Simulation summary

At the r²SCAN+rVV10 level, C12H12Cu2N8 (P21/c) shows an electron effective mass parallel to the layers of 33 m_0, a m_e* (DOS) of 13 m_0, a 300 K effective density of conduction-band states N_C of 1.1e+21 per cm³, an energy distance from the lowest conduction band to the next of 0.00 eV, an effective mass of holes of 17 m_0 and an in-plane hole mass of 12 m_0.

According to DFT (r2SCAN), SrMgCu2Ge2 (P-3m1, no. 164) has a Mg quadrupolar coupling magnitude of 2.38 MHz, a highest ν_NQR(Mg) of 0.713 MHz, a V_zz(Cu) of 3.01 ×10²¹ V/m², an asymmetry parameter η of the Cu EFG tensor of 0.00, a Cu quadrupolar coupling magnitude of 16.0 MHz and a highest ν_NQR(Cu) of 7.99 MHz.